First-principles data

RPBE//r2SCAN+rVV10 predicts that a neutral Sb atom on N's site in GaN (0001) surface, 2×2, Ga adatoms, otherwise adsorbate-free (in-plane supercell area 1.05 nm²) (remark: r2SCAN+rVV10 missed its lab check; a structure isn't fully relaxed; includes a rearrangement of the surface; its electronic state is in doubt) has an energy change on moving the atom from the sixth layer to the second layer of -3.55 eV.
rev-vdW-DF2//r2SCAN+rVV10 gives a neutral As atom on N's site in InN (0001) surface, 2×2, In adatoms, otherwise adsorbate-free (in-plane supercell area 1.30 nm²) (remark: r2SCAN+rVV10 missed its lab check) an energy change on moving the atom from the sixth layer to the second layer of -0.99 eV.
rev-vdW-DF2//r2SCAN+rVV10 gives a neutral Ga atom on In's site in clean InAs(111)B-(2×2) surface (in-plane supercell area 1.92 nm²) (remark: r2SCAN+rVV10 missed its lab check) an energy change on moving the atom from the sixth layer to the second layer of -0.12 eV and a segregation energy from the sixth to the fourth atomic layer, negative if favourable of 0.08 eV.